Crystal & Space group & Case & Method & Remark & Result \\
\hline
Hg$_{3}$SeTe$_{2}$ & Imm2 & - & r2SCAN meta-GGA & - & lattice constant a 4.559 Å; unit-cell parameter b 13.69 Å; lattice parameter c 6.430 Å \\
ordered Ga$_{0.875}$Al$_{0.125}$Se$_{0.625}$S$_{0.375}$ & P3m1 & - & r²SCAN+D3(BJ) & - & lattice constant a 3.688 Å; lattice parameter c 31.84 Å \\
Ga$_{6}$AlSb$_{7}$ & P1 & gallium-site silicon (site 5 of 6), substitution level 1/12 & DFT (PBEsol) & - & lattice constant a 4.356 Å; unit-cell parameter b 9.651 Å; lattice parameter c 10.60 Å; average distance from the dopant site to its 4 nearest neighbors 2.626 Å; ΔV$_{atom}$/V$_{atom}$ 0.760 % \\
ordered ZrPtGa$_{0.5}$Al$_{0.5}$ & Amm2 & - & r2SCAN meta-GGA & - & lattice constant a 5.945 Å; unit-cell parameter b 4.474 Å; lattice parameter c 7.758 Å; density 10.77 g/cc; mean nearest-neighbour (NN) spacing 2.706 Å; mean Pt–neighbor distance (11 nearest neighbors) 2.872 Å \\
BiGaO3 & P21/c & Zn substituting for Ga, 1 in 8 & HSE06 hybrid DFT & - & lattice constant a 7.413 Å; unit-cell parameter b 5.231 Å; lattice parameter c 8.037 Å; average distance from the dopant site to its 5 nearest neighbors 2.137 Å; ΔV$_{atom}$/V$_{atom}$ -4.742 % \\
Ta$_{4}$VMoC$_{4}$ & P$\bar{1}$ & tantalum-site scandium (site 2 of 2), substitution level 1/12 & r2SCAN meta-GGA & - & lattice constant a 3.113 Å; unit-cell parameter b 5.399 Å; lattice parameter c 7.512 Å; average distance from the dopant site to its 3 nearest neighbors 2.199 Å; ΔV$_{atom}$/V$_{atom}$ 0.758 % \\
Sr$_{2}$AuIn$_{6}$ & P$\bar{3}$m1 & - & r2SCAN meta-GGA & doubtful: the k-mesh, or the interpolation on it, may be too coarse & lattice constant a 6.678 Å; lattice parameter c 6.311 Å \\
Ba$_{2}$AgZn$_{3}$In$_{4}$ & C222 & indium-site gallium (site 2 of 3), substitution level 1/12 & DFT (PBEsol) & - & lattice constant a 6.655 Å; unit-cell parameter b 6.690 Å; lattice parameter c 11.12 Å; average distance from the dopant site to its 4 nearest neighbors 2.651 Å; ΔV$_{atom}$/V$_{atom}$ -0.971 % \\